Calculated properties

r²SCAN, an upper bound predicts that MgCd₂S₃ (#36) has a depth of the polar well of 72.9 meV per atom and a barrier to reversing the polarisation of 72.9 meV per atom.
r²SCAN, an upper bound predicts that CuZn₂GaS₄ (#121) has a depth of the polar well of 0.0 meV per atom and a barrier to reversing the polarisation of 0.0 meV per atom.
r²SCAN, an upper bound gives AgCd₂BS₄ (#31) a depth of the polar well of 202.9 meV per atom and a barrier to reversing the polarisation of 202.9 meV per atom.